At the r2SCAN+rVV10//rev-vdW-DF2 level, the surface reaction MoO₂Br₂_ads + Si_ads → MoO₂Br_ads + SiBr_ads on Si-terminated tetragonal MoSi₂(112) (remark: the same calculation in rev-vdW-DF2 missed its lab check) shows a barrier height from the separately adsorbed reactants of 0.87 eV. At the RPBE//rev-vdW-DF2 level, WCl₅* + H* -> WCl₄* + HCl* on W (110) (remark: the barrier may be far too high, as the path may not begin at the reactant's lowest pose; only an estimate, as no saddle converged) shows a barrier height from the separately adsorbed reactants of 2.26 eV. At the optB88-vdW//rev-vdW-DF2 level, the reaction Ni(dmap)2* + H* → Ni(dmap)* + Hdmap* on Ni/Si-terminated NiSi(111) (Hdmap: 1-dimethylamino-2-propanol, dmap: 1-dimethylamino-2-propoxide) (remark: the same calculation in rev-vdW-DF2 missed its lab check; the saddle is only one stage's, and another may be higher; DFT didn't follow the whole path) shows a barrier height from the separately adsorbed reactants of 1.14 eV. At the RPBE//rev-vdW-DF2 level, the reaction MoCp(CO)2(NO)* + O* → Mo(cyclo[CCHCHCHCH])(CO)2(NO)* + OH* on Mo(111) (remark: further bonds break past the saddle) shows a barrier height from the separately adsorbed reactants of 1.00 eV. At the RPBE//rev-vdW-DF2 level, the step ScBr₃(ad) + Al(ad) → ScBr₂(ad) + AlBr(ad) on the Al/Sc termination of Al₃Sc(111) shows a barrier height from the separately adsorbed reactants of 0.71 eV. According to rev-vdW-DF2, the formation of NH₂* and HI* from NH₃* and I* on the (001) facet of β-Mo₂N terminated by both molybdenum and nitrogen (remark: this method missed its lab check; the program warned about an electronic state) has a barrier height from the separately adsorbed reactants of 2.42 eV. According to rev-vdW-DF2, c-[CCCH₂CH₂CHCHCH₂CH₂]* + O* → c-[CCCH₂CH₂CHCHCH₂CH]* + OH* on Ru(0001) (remark: this method missed its lab check) has a barrier height from the separately adsorbed reactants of 1.41 eV. At the r2SCAN+rVV10//rev-vdW-DF2 level, Al(C₂H₅)₂* + TiF₄* → Al(C₂H₅)₂F* + TiF₃* on Al₃Ti(110) (Al termination) (remark: the same calculation in rev-vdW-DF2 missed its lab check; further bonds break past the saddle) shows a barrier height from the separately adsorbed reactants of 0.67 eV.